With DD-RSH-CAM, we obtain for a manganese-for-boron substitution in hexagonal boron nitride (remark: this method missed its lab check on levels) a spectral width of the emission at T = 300 K (h⁺ capture, initial q = -1) of 0.61 eV. Calculations on sulfur replacing selenium at the intrinsic stacking fault on the (111) plane in ZnSe (zinc monoselenide) (space group F-43m) (defect charge of 0) with HSE06 on r2SCAN geometries (remark: not checked against measurements) yield an E_seg at the site nearest the fault plane, negative for binding of 0.001 eV and a ΔE_seg (most favorable site near the fault, negative = segregation favored) of 0.001 eV. Calculations on bis(ethylbenzene)molybdenum adsorbed on amorphous SiO2 with 4.1 OH per nm² (1.45 nm² cell) with r2SCAN+rVV10 (remark: not checked against measurements; one patch of a glass that a learned potential made; the slab has a lower form) yield a non-dissociative adsorption energy (negative if bound) of -1.25 eV. With scalar-relativistic CCSD(T), we obtain for an isolated Cu⁰–Lu⁰ atom pair (lowest-lying state found, measured from the free-atom dissociation limit) (remark: not checked against measurements) a potential energy of interaction with the atoms 1.5 Å apart of 12.31 eV, a potential energy of interaction with the atoms 1.6 Å apart of 7.488 eV, a potential energy of interaction with the atoms 1.8 Å apart of 2.010 eV, a potential energy of interaction with the atoms 2 Å apart of -0.572 eV and a potential energy of interaction with the atoms 2.2 Å apart of -1.804 eV. With r2SCAN-D4//ωB97X-D3(BJ), we obtain for the reaction AsH(g) → As(g) + H(g) (remark: not checked against measurements) a BDE at 0 K of 2.83 eV. Calculations on In at the coincidence interface of Cu(111) with N-terminated WC-type TaN(0001) (one solute atom per 0.66 nm², matched at 4:3 surface cells, rotated by 30°, TaN strained by -0.6% and -0.6%) with r2SCAN (remark: not checked against measurements; an idealized interface, with no sites tried inside the TaN; the fracture surfaces are metastable) yield a free-surface segregation energy of a solute from a substitutional site in bulk Cu to the TaN fracture surface (negative if bound) of -1.46 eV. With r2SCAN+rVV10, we obtain for ClF3 adsorbed on Ru(0001), with a quarter layer of O in hcp hollows (2×2) (coverage 0.99 per nm², intact) (remark: partly dissociated, with a bond stretched by over 18%; at best metastable, as a reacted form is lower in r2SCAN+rVV10) a net atoms-in-molecules (Bader) charge on the adsorbate of -0.29 e and a ΔΦ_ads of 0.35 eV. Calculations on the aqueous reaction SiH3-OH + HF2⁻ (Si–O bond scission) (associative alternative to the lowest reaction path identified, at 1 M etchant with 3 more explicit waters) with ωB97M-V/SMD//B3LYP-D4 (remark: this method missed its lab check; rough, as a constrained structure stands in for a saddle) yield a Gibbs free energy barrier at 25 °C (largest rise from the reactants or any preceding minimum) of 67.2 kJ/mol. Calculations on La3Tl5 (space group Cmcm) (r2SCAN structure, axes b < a < c) with HSE06 + Boltzmann transport with a constant mean free path (remark: the same calculation in r2SCAN missed its lab check) yield an apparent carrier concentration from the magnitude of the mean Hall coefficient at 295 K of 2.12 ×10²² cm⁻³ and a μ_H/λ at 295 K (mean free path λ in nm) of 0.945 cm²/Vs. Calculations on the reaction O-H* + Hf(NEtMe)4 → O-Hf(NEtMe)3* + HNEtMe (first ligand exchange) on hydroxylated hexagonal La2O3(0001) at a coverage of 10.0 OH per nm² (1.20 nm² slab cell) with r2SCAN+rVV10 (remark: crowded by its periodic images) yield a Bader charge of the reacting Hf atom at the transition state of 2.56 e and a Bader charge of the reacting N atom at the transition state of -1.22 e. Calculations on a sulfur-for-oxygen substitution neighboring an oxygen vacancy in zincite (zinc monoxide) (charge 0, atom: S with 4 Zn at 2.24 to 2.27 Å, part of the defect) with HSE06 ΔSCF on r2SCAN geometries (remark: such values missed their lab check, which had only other elements) yield a S 2p BE shift referenced to the sulfur-on-oxygen defect with charge 0 of -0.02 eV. Calculations on a Ga atom (bonded to 5 O; 3.92 Å from the defect) at an O vacancy (charge 0; the missing O was bonded to 3 Ga; nearest metals Ga at 1.5 Å, Ga at 1.6 Å, Ga at 2.3 Å, In at 3.1 Å and Ga at 3.4 Å) in amorphous In-Ga-O with In:Ga = 1:5 with LAK on r2SCAN geometries (remark: such values missed their lab check; a learned potential made the glass) yield a ⁷¹Ga C_Q of -15.5 MHz.